Simulation summary

r2SCAN gives PdAu2Zn3 (P4/mmm) an absorptive part of the interband relative permittivity at 0.5 eV of 66, an absorptive part of the interband relative permittivity at 0.75 eV of 42, an absorptive part of the interband relative permittivity at 1 eV of 17, an absorptive part of the interband relative permittivity at 1.25 eV of 8.4, an absorptive part of the interband relative permittivity at 1.5 eV of 4.7 and an absorptive part of the interband relative permittivity at 2 eV of 2.3. r²SCAN+rVV10 gives Rb3Ac2BiSe6 (C2/m) an energy separation between the two highest valence bands of 0.01 eV. r2SCAN predicts that intermetallic Ca6Pd3Au (P21/m) has a dNN(Pd–Pd) of 2.82 Å, a Ca–Pd nearest-neighbor distance of 2.84 Å and a Pd–Au nearest-neighbor distance of 2.90 Å. r2SCAN predicts that CuMn3Cr8S16 (R3m) has a magnetisation μ0M of 0.87 T and a P(EF) of 100 %. r2SCAN predicts that intermetallic HfZn4 (Imma) has a modulus of elasticity in shear of 47.0 GPa, an elastic modulus (E) of 123 GPa, a Poisson's ratio of 0.31, a density of 9.37 g/cm³, a bulk modulus −V(∂P/∂V) of 107 GPa and a universal anisotropy index A^U of 0.45. r2SCAN gives BaMgZnO3 (barium magnesium zinc oxide) (Cmcm) a density of 5.70 g/cm³. r2SCAN predicts that intermetallic LaYAl2 (Amm2) has an absorptive part of the interband relative permittivity at 3 eV of 10 and an absorptive part of the interband relative permittivity at 5 eV of 9.2. r²SCAN+U gives RbAgPuCl6 (rubidium silver plutonium chloride) (P-31c) a Rb 4p PDOS per atom integrated over occupied states of 6.0, a band center ε_4p − E_VBM of occupied Rb states of -9.53 eV, an Ag 4d PDOS per atom integrated over occupied states of 9.9, a band center ε_4d − E_VBM of occupied Ag states of -1.46 eV, a Pu 6d PDOS per atom integrated over occupied states of 2.2 and a Pu 5f PDOS per atom integrated over occupied states of 4.8. r2SCAN gives intermetallic La3Al (Pm-3m) a C11 of 57.4 GPa, a C12 of 30.4 GPa and a C44 of 23.8 GPa. r2SCAN gives intermetallic La2CuAl7 (P4mm) an optical reflectivity R at 450 nm of 59 %, an optical reflectivity R at 550 nm of 60 %, an optical reflectivity R at 633 nm of 61 % and an optical reflectivity R at 650 nm of 61 %. HSE06 gives Fe2 Mn1 O24 P6 Ti3 (P1) a calculated direct gap Eg^dir of 2.16 eV. r²SCAN+U predicts that Cr1 Cu1 O6 Sb1 (P42nm) has a VB effective density of states at 300 K of 4.8e+20 cm⁻³, a VB1–VB2 splitting in the spin channel of the VBM of 0.00 eV and an energy distance to the opposite-spin VBM of 0.43 eV. r2SCAN gives CsIr2As2 (I4/mmm) an Ir–As nearest-neighbor distance of 2.44 Å and a Cs–As nearest-neighbor distance of 3.68 Å. r2SCAN predicts that Al1 F1 O6 P2 (C2/c) has an electron effective mass m* of 0.54 m₀. r²SCAN+rVV10 predicts that LaIrIn2Te (P4/mmm) has an In 5s PDOS per atom integrated over occupied states of 1.3, an occupied In 5s band centre relative to EF of -5.23 eV, an In 5p PDOS per atom integrated over occupied states of 1.7, a Te 5s PDOS per atom integrated over occupied states of 1.8, an occupied Te 5s band centre relative to EF of -10.92 eV and a Te 5p PDOS per atom integrated over occupied states of 4.5. r2SCAN predicts that Bi1 Ge1 O4 Rb1 (P21/m) has an electron effective mass m* of 1.30 m₀. r²SCAN+rVV10 predicts that Cs1 Hg1 Si1 Te3 (C2/m) has an average Cs Bader charge of 0.78 e, an average Hg Bader charge of 0.14 e, an average Si Bader charge of 0.75 e and an average Te Bader charge of -0.56 e. r²SCAN+rVV10 gives intermetallic Ca3AuSn3Bi2 (P-62m) an enthalpy of formation of -0.61 eV/atom. r²SCAN+rVV10 gives intermetallic Ba2CuAg (R3m) a modulus of elasticity in shear of 7.6 GPa, an elastic modulus (E) of 20.0 GPa, a Poisson's ratio of 0.32, a density of 4.89 g/cm³, a bulk modulus −V(∂P/∂V) of 17.4 GPa and a universal anisotropy index A^U of 2.0. r2SCAN predicts that intermetallic Hf2TaCo2 (Immm) has an average Hf Bader charge of 1.42 e, an average Ta Bader charge of 0.22 e and an average Co Bader charge of -1.53 e. r²SCAN shifted to the HSE06 gap gives TlMnPaO6 (thallium manganese protactinium oxide) (P312) a long-wavelength refractive index of 2.38, an optical dielectric constant of 5.64, a refractive index at 589 nm of 2.50, a Δn(λ → ∞) of 0.040, a birefringence at 589 nm of 0.040 and an Abbe coefficient of 15. r2SCAN gives intermetallic Hf2V3Mn (R-3m) a Hf 5d PDOS per atom integrated over occupied states of 3.2, an occupied Hf 5d band centre relative to EF of -1.43 eV, a V 3d PDOS per atom integrated over occupied states of 3.9, an occupied V 3d band centre relative to EF of -1.37 eV, a Mn 3d PDOS per atom integrated over occupied states of 5.8 and an occupied Mn 3d band centre relative to EF of -2.13 eV. r²SCAN+rVV10 gives AgSb2 (silver antimonide) (P-3m1) an Ag 4d PDOS per atom integrated over occupied states of 9.8, an occupied Ag 4d band centre relative to EF of -5.04 eV, a Sb 5s PDOS per atom integrated over occupied states of 1.8, an occupied Sb 5s band centre relative to EF of -9.27 eV, a Sb 5p PDOS per atom integrated over occupied states of 3.3 and an occupied Sb 5p band centre relative to EF of -3.19 eV. r2SCAN predicts that intermetallic WCrPt6 (P4/mmm) has a W-5d N(EF) per eV per W atom of 0.96, a Cr-3d N(EF) per eV per Cr atom of 0.73 and a Pt-5d N(EF) per eV per Pt atom of 0.49.